bare (10-10) face of AlN, surface Al atom (bonded to 3 N, and to Cl of the adsorbate; level with the adsorbate-free surface's top heavy atom) beside reacted SiHCl3 (split into Cl2HSi (on Al and N) and Cl (on Al)), 1.08 nm⁻² coverage by PBEsol ΔSCF on r²SCAN+rVV10 geometries (remark: its lab check passed, but had no case like this; its calibration, in a metal, may not carry over; other products may be lower) → core-level Al 2p3/2 binding energy (from the vacuum level of the adsorbate-free surface, calibrated to one measured line) 78.64 eV